DFT results

GaO (space group P21/m, No. 11) by r2SCAN -> net magnetic moment 0.0 μB per atom
TiTa3SiB (space group Aem2, No. 39) by r2SCAN -> volume 15 Å³ per atom
AcBr3 (space group P63/m, No. 176) by HSE06 -> computed band gap 5.2 eV
Zr5IrC3 (space group P4/mmm) by r2SCAN -> volume 15 Å³ per atom
MgOs2O6 (space group P42/mnm, No. 136) by r2SCAN -> density 8.55 g/cm³, energy above competing phases -74 meV/atom, cohesive energy 5.47 eV/atom
LaGd2Pt2 (space group R-3) by r2SCAN -> bulk modulus 78 GPa
Rb3Cr4F12 (space group R-3m, No. 166) by r²SCAN+U -> density 4.07 g/cm³, energy above competing phases 45 meV/atom
Ga2CrAsTe3 (space group P3m1, No. 156) by r²SCAN+rVV10 -> density 5.75 g/cm³, energy above competing phases 9 meV/atom, cohesive energy 3.33 eV/atom
NaGe3P3 (space group Pmc21, No. 26) by PBE -> density 3.38 g/cm³, energy above competing phases -20 meV/atom, cohesive energy 3.44 eV/atom
TiVO3 (space group R3c, No. 161) by r²SCAN+U+rVV10 -> formation energy -2.9 eV per atom
CsNaZrF6 (space group F-43m, No. 216) by HSE06 -> computed least direct gap 9.20 eV
Li2Co3Mn5Se10 (space group C222, No. 21) by r2SCAN -> density 4.52 g/cm³, energy above competing phases 54 meV/atom, cohesive energy 3.69 eV/atom, states at Fermi level 0.36 per eV per atom
SnO (space group P-43m, No. 215) by PBE -> formation energy -1.1 eV per atom [lab value: SnO (P4/nmm): formation enthalpy -280.7 kJ/mol (298 K)]
ThCBr (space group P21/c, No. 14) by r²SCAN+rVV10 -> density 7.62 g/cm³, energy above competing phases -86 meV/atom, cohesive energy 6.44 eV/atom, states at Fermi level 0.20 per eV per atom
K3Mn2F7 (space group I4/mmm, No. 139) by r²SCAN+U -> largest atomic moment 4.22 μB, magnetisation 0.00 T, lead of parallel spins over the best other order -28 meV per magnetic atom
GeSi (space group R-3m, No. 166) by HSE06 -> computed least direct gap 1.19 eV
Ba4Zn4Pb3Sb4 (space group P-42m, No. 111) by r2SCAN -> volume 33 Å³ per atom
CsCoCl4 (space group P21/c) by r²SCAN+rVV10 -> volume 25 Å³ per atom
Gd2O3 (space group Ia-3) by r2SCAN -> density 7.64 g/cm³, energy above competing phases -473 meV/atom, cohesive energy 7.03 eV/atom [lab value: density 7.407 g/cm³ (body-centred cubic, 288 K)]
CaLa2S4 (space group Pbam) by r2SCAN -> density 4.08 g/cm³, cohesive energy 5.54 eV/atom [lab value: CaLa2S4 (I-43d): density 4.524 g/cm³]
Mg(BF4)F (space group Cmc21, No. 36) by r²SCAN+U -> density 2.25 g/cm³
Ba2BiScO6 (space group Fm-3m, No. 225) by r²SCAN+rVV10 -> density 7.11 g/cm³, energy above competing phases -115 meV/atom, cohesive energy 5.59 eV/atom
RbIn2Sn2As5 (space group P-4m2, No. 115) by r2SCAN -> net magnetic moment 0.0 μB per atom
V2NiBeSi2 (space group P-4m2, No. 115) by r²SCAN+rVV10 -> volume 12 Å³ per atom